Calculated properties

HSE06 ΔSCF on r²SCAN+rVV10 geometries run on hydroxylated monoclinic ZrO₂ (001) facet with 7.5 μ-OH groups per nm², O atom (in C7H12HfNO; bonded to H and Hf, and to Zr of the surface) of the adsorbed product of the step O-Hf(C5H5)(NMe2)2* + H2O → O-Hf(C5H5)(NMe2)(OH)* + HNMe2 (earlier: HfCp(NMe2)3 binds at O-H and loses NMe2 as HNMe2), coverage 0.93 per nm² (remark: not checked against measurements; the product may have lower forms) finished: O 1s XPS peak shift in binding energy, referenced to O with 2 bonded H neighbours in H₂O vapour = -3.09 eV
HSE06 on r²SCAN geometries run on Sb₂Te₃, knocked-on tellurium atom, tetradymite structure, bonded to 3 Sb, 140-atom cell at 0 K, at r2SCAN+rVV10's lattice, kicked about 3° off [0001], 53° from pointing at a bonded neighbour, on a line that passes 2.3 Å from the Te atom 3.8 Å ahead, one trajectory after a recoil of 11.9 eV (remark: not checked against measurements) finished: stored energy of the relaxed damage = 0.97 eV
LAK on r²SCAN geometries run on amorphous In-Ga oxide (In:Ga = 2:1), O atom (bonded to 1 In and 2 Ga; 2.85 Å from the defect) at an O vacancy (charge 0; the missing O was bonded to 3 In and 1 Ga; nearest metals In at 2.0 Å, In at 2.1 Å, In at 2.1 Å, Ga at 2.3 Å and Ga at 4.0 Å) (remark: such values missed their lab check; a learned potential made the glass; it may ionize in a larger cell) finished: ¹⁷O C_Q = 4.63 MHz
optB86b-vdW run on 4L GaSe (AbbA/BccB/AbbA/BaaB), sites lettered from the bottom, anions in capitals (remark: not checked against measurements; sensitive to the choice of valence shells) finished: interlayer binding energy Eb per interface = 18.68 meV/Å²
HSE06 ΔSCF on r²SCAN+rVV10 geometries run on β-Si₃N₄ (0001) with surface densities of 6.0 nm⁻² for OH and 6.0 nm⁻² for NH, C atom (in C8H25HfN4; bonded to 3 H and N; C-N 1.48 Å; one of 2 alike) of reacted Hf(NMe2)4 (turned into C8H25HfN4 (with H from the slab, on O)), coverage 0.67 per nm² (remark: not checked against measurements; the surface is metastable, as it has a lower form; other products may be lower) finished: C 1s binding-energy shift relative to gas-phase Hf(NMe2)4 (C bonded to 3 H and N), averaged over 8 atoms of this kind = 0.53 eV
r2SCAN run on an As vacancy near the interface of HfO2 on Ga-terminated GaAs(001), 7.6 Å into the GaAs from interface 1, the upper cation-terminated (001) face of GaAs against HfO2, at a site bonded to 4 Ga (remark: one site in one model; the same calculation in HSE06 missed its lab check) finished: (+1/-1) charge transition level above the VBM of GaAs = 0.38 eV
r2SCAN run on amorphous indium gallium zinc oxide with an atomic ratio of In:Ga:Zn = 2:1:3, O atom (bonded to 2 In and 1 Zn; 3.28 Å from the defect) at interstitial H (charge +1; as a hydroxyl; nearest metals In at 2.6 Å, Ga at 2.6 Å, In at 2.7 Å, In at 3.1 Å and In at 3.2 Å) (remark: such values missed their lab check; a learned potential made the glass; includes a lasting rearrangement of the glass) finished: ¹⁷O C_Q = 4.84 MHz, quadrupolar asymmetry = 0.66
r2SCAN run on magnesium oxide (MgO), complex formed by a B dopant on a Mg site and a B dopant on a Mg site, charge +2, Ci symmetry, local vibrational mode: the 4th highest of 8, shared by the defect's B and B (remark: its lab check passed, but had no case like this) finished: harmonic isotope shift for ¹¹B → ¹⁰B at both B atoms of the defect = 40.2 1/cm
r2SCAN run on gallium phosphide (GaP) (F4̄3m, cubic), interstitial hydrogen at the 30° Shockley partial with an phosphorus core, Burgers vector 1/6⟨112⟩, line along ⟨110⟩, glide plane (111), core structure: glide set, with its core atoms paired along the line, one defect per 15.4 Å of line (remark: this method missed its lab check in Si; includes the potential of a charged line, which depends on the cell) finished: defect–dislocation binding energy at midgap EF, q = -1 at the core and q = +1 in the bulk, positive for attraction = 1.96 eV, dislocation binding energy of the defect with charge +1, positive if attractive = 0.31 eV, dislocation binding energy of the defect with charge -1, positive if attractive = 2.17 eV
r²SCAN on HSE06 geometries run on cubic Y₂O₃ (Ia3̄, cubic), complex formed by a Ca dopant on an Y site and a Zr dopant on an Y site, charge -1, spin 1/2, on the Y site with 6 O at a mean 2.28 Å and the Y site with 6 O at a mean 2.28 Å, about C1 symmetry, nucleus: O with 1 Zr at 2.15 Å and 3 Y at 2.24 to 2.34 Å, 2.15 Å from the atom with the most spin (remark: in a test radical the isotropic part was over 25% off the all-electron value) finished: ¹⁷O A_iso = -16.7 MHz, A_dip(¹⁷O) (A∥ = A_iso + 2A_dip) = -5.41 MHz
RPBE//rev-vdW-DF2 run on (CH₃)₂NNH₂* → N(CH₃)₂* + NH₂* on Mo(110) precovered with 8.0 Cl atoms/nm², 1.12 nm² cell (remark: the barrier may be too high, as the path starts above the reactants' lowest state; the layer rearranges into a higher form than its reference, and a lower one may exist) finished: saddle-point energy with respect to the gaseous reactant = 2.19 eV, transition-state destabilisation relative to the clean surface, both energies referenced to the gas (positive = less stable) = 2.48 eV
r2SCAN run on a regular Si-Si bond with added 2 F near the interface of SiO2 on Si0.75Ge0.25(001) strained to Si, 1.5 Å into the Si0.75Ge0.25 from interface 1 (remark: one site in one model; includes a wider rearrangement of the stack; its depth differs with its charge; not checked against measurements) finished: binding energy (positive if bound) relative to 2 separate atoms of interstitial F 8.4 Å into the Si0.75Ge0.25 (Fermi level at the VBM of Si0.75Ge0.25) = 3.33 eV, binding energy (positive if bound) relative to 2 separate atoms of interstitial F 8.4 Å into the Si0.75Ge0.25 (Fermi level at mid-gap of Si0.75Ge0.25) = 3.90 eV, binding energy (positive if bound) relative to 2 separate atoms of interstitial F 8.4 Å into the Si0.75Ge0.25 (Fermi level at the CBM of Si0.75Ge0.25) = 3.55 eV
ωB97X-D3(BJ) run on gas-phase abstraction Cu(hfac)(vtms) + H → Cu(Si(CH2)(CH3)2(CHCH2))(hfac) + H2, hfac: hexafluoroacetylacetonate, vtms: vinyltrimethylsilane, SiC5H12 finished: ΔS‡ (298 K, 1 bar, doublet path, vs. separated reactants) = -90.4 J/(mol K), ZPE(TS) − ΣZPE(isolated reactants) for the doublet path = -6.0 kJ/mol
rev-vdW-DF2 run on Sc(Me-amd)Cp2 adsorbed on Al/Sc-terminated Al3Sc(111) precovered with 10.3 Sc per nm², 2.03 nm² cell, Me-amd: N,N'-dimethylacetamidinate (remark: this method missed its lab check on clean surfaces; the program warned about an electronic state; an adsorbate's ring lies on the surface, and has nearly left its metal; an adsorbed state may be short-lived; it may split as it lands) finished: ΔE_ads (negative for stable adsorption) = -4.18 eV
r²SCAN+rVV10 run on Ge(111), with one H on each top Ge atom, etch step (*Ge)SiHF2 → *GeF + SiHF(g) (SiHF leaving), 1.25 nm² cell (remark: the saddle covers only part of the step; the saddle may be that of another motion; so low a frequency is only rough) finished: transition-state imaginary frequency ν‡ (lower limit) = 56 1/cm
rev-vdW-DF2 run on Sn in place of one Ti atom 0.4 Å below the Si/Ti-terminated TiSi(210) surface, axes b < c < a, Sn relaxes off the site finished: height h of Sn above the top atoms of the bare surface = 0.87 Å, Δr(Sn) relative to the lattice site = 1.31 Å, shortest Sn–Si distance = 2.83 Å, shortest Sn–Ti distance = 3.44 Å, Bader charge on Sn = 0.38 e, maximum atomic displacement d_max in the host = 0.16 Å